r2SCAN (VASP, relaxed) predicts that a-Co$_{0.50}$Si$_{0.50}$/Si interface model 2 with Se_Si in plane 3 (site 3, 4 Si in the first shell) has an impurity segregation energy from the bulk of -0.79 eV, an n-SBH change of -1.00 eV and an added volume ΔV from the dopant of 5.43 Å³.

LDA (CP2K, on a learned potential's structure, mesh ang: 20, transmission mesh ang: 65) predicts that a Σ3(111) grain boundary in Cu with O in hole 1 and O for its roomy atom and its tight atom taken out, in a 7-fold cell has a specific resistance of 0.8351 fΩ m².

a tunnelling model on HSE06+SOC gives the P dopant occupying Si site 4 in plane 2 of an amorphous Ti$_{0.50}$Si$_{0.50}$ contact to Si (3 Ti and 3 Si nearest neighbors, sample 17) a log₁₀(ρ$_c$ in Ω·cm²) of -9.14.

HSE06+SOC gives the Sn-doped a-Ti$_{0.33}$Si$_{0.67}$ contact on Si (sample 3, dopant on Si site 1 in the film, next to 4 Si) an impurity segregation energy from the bulk of -0.265 eV and an n-SBH change of 0.0425 eV.

PET-MAD (a learned potential) predicts that a Σ7 twist (111) grain boundary in Cu with S in hole 3 and its tight atom taken out has an E$_{seg}$ per defect of -0.773 eV, a grain boundary energy of 0.221 J m-2 and a volume expansion per unit boundary area of 0.444 Å.

PET-MAD (a learned potential) gives a Σ7 twist (111) grain boundary in Rh with its roomy atom taken out an E$_{seg}$ per defect of -0.666 eV, a grain boundary energy of 1.10 J m-2 and a volume expansion per unit boundary area of 0.303 Å.

PET-MAD (a learned potential) predicts that As hopping along Si³⁺-O-Si⁴⁺ at a Si(111)/SiO2 interface, model A (across 25: Si-O-Si 142°) at -5.0% strain has a defect formation energy relative to the atom in c-Si of 3.69 eV and a ΔE of the hop of 0.148 eV.

a tunnelling model on HSE06+SOC gives a-Ti$_{0.50}$Si$_{0.50}$/Si interface model 2 with Ga_Si in plane 3 (site 1, 4 Si in the first shell) a log₁₀(ρ$_c$ in Ω·cm²) of -8.54.

PET-MAD (a learned potential) predicts that Ge hopping along Si¹⁺-O-Si⁴⁺ at a Si(110)/SiO2 interface, model D (across 8: Si-O-Si 128°) has a defect formation energy relative to the atom in c-Si of 2.87 eV and a migration energy of 1.51 eV.

PET-MAD (a learned potential) predicts that a 2-fold supercell of the Σ11(113) grain boundary in copper with silicon replacing the host atom at the most spacious site has an E$_{seg}$ per defect of -0.0137 eV, a grain boundary energy of 0.337 J m-2 and a volume expansion per unit boundary area of 0.704 Å.

LDA (CP2K, unrelaxed, minimal basis) gives the Σ = 27 (552) molybdenum grain boundary a specific resistance of 0.4742 fΩ m².

PET-MAD (a learned potential, unrelaxed) gives the selenium impurity replacing germanium at site 34, surrounded by 7 Ti and 1 Ge, inside the amorphous Ti$_{0.50}$(Si,Ge)0.50 film contacting Si$_{0.5}$Ge$_{0.5}$ (wide sample 10) an impurity segregation energy from the bulk of -2.20 eV.